Q: What does SCAN+rVV10 give for Ti6PtIn in Pm-3?
A: The atomic volume is 16 Å^3/atom.

Q: What does DFT-r2SCAN give for In3GaP4 in R-3m (at 6 GPa)?
A: The atomic volume is 19 Å^3/atom.

Q: What does DFT-r2SCAN give for BaIr2Cd5 in Immm?
A: The atomic volume is 24 Å^3/atom.

Task: estimate the EAM (force field) result for Ni2Co4Al3 in P-3m1, No. 164.
Answer: atomic volume 12 Å^3/atom